First-principles data

In the lab, undoped FePS (arsenopyrite type, P21/c) shows a band gap of 0.25 eV (ceramic, thermal gap, from resistivity above 500 K, resistivity vs temperature). According to LDA, Mn at the Fe position in FePS (#14) (on 1 of 12 sublattice sites) (remark: doubtful) has a calculated maximum gap around the Fermi energy of 0.210 eV. At the v2-sregTM level, a (001)-oriented film of thorium(IV) carbide (film thickness ~8 Å) shows an E<sub>vac</sub> − E<sub>F</sub> of 2.89 eV. At the HSE06+D3 level, a sheet of Lu2CAt2 (P-3m1) (2 layers) shows an electron affinity χ of 3.96 eV. According to rVV10, a 2D sheet of W<sub>2</sub>Mo<sub>3</sub>Se<sub>10</sub> (#8) (2 ML) has a cleaving energy of 0.48 J m-2. According to r2SCAN, a (110)-oriented film of ScAuAg (around 7 angstroms thick, outermost silver swapped out for palladium) has an E<sub>vac</sub> − E<sub>F</sub> of 3.87 eV. At the HSE06+D3(BJ) level, S at the Te position in Hf<sub>3</sub>Te<sub>2</sub> (#139) (doped with 10% sulfur) shows a density of states within about 0.4 eV of the Fermi energy of 0.360 states/eV per atom. According to HISS, a (001)-oriented film of YFe<sub>4</sub>Sn<sub>6</sub> (slab thickness of about 9 Å, indexed in the ordered cell, Sn atoms nearest the surface replaced with Pb) has a magnetic moment per atom of 0.89 μB/atom. According to r2SCAN, the (001) surface of Au5Ag6Cu (Immm) (12.0 Å film) has an average nearest-neighbor distance of 2.807 Å, a z<sub>max</sub> − z<sub>min</sub> of the slab's atomic positions of 10.18 Å and a minimum atomic pair distance r<sub>min</sub> of 2.713 Å. According to PBEsol, Lu substituting for Sr in alpha-Sr2VO4 (I4/mmm) (1 in 10) has a density of states within about 0.4 eV of the Fermi energy of 0.270 states/eV per atom, a spin polarization near the Fermi level of 70.44 %, a total magnetization of the cell of 5.269 μ_B and a largest single-site spin moment (m<sub>max</sub>) of 0.913 μ_B. According to r2SCAN, Lu substituting for Ba in BaCuP2O7 (P-1) (1 in 4) has a largest single-site spin moment (m<sub>max</sub>) of 0.651 μ_B. According to PBEsol, Ga at the Ge position in CaNiGe (#129) (on 1 of 8 sublattice sites) has a density of states within about 0.4 eV of the Fermi energy of 0.735 states/eV per atom. At the PBEsol level, Zr at the Sc position (14-fold site) in Sc<sub>3</sub>VRu<sub>4</sub> (#123) (on 1 of 12 sublattice sites) (remark: doubtful) shows a density of states within about 0.4 eV of the Fermi energy of 0.592 states/eV per atom.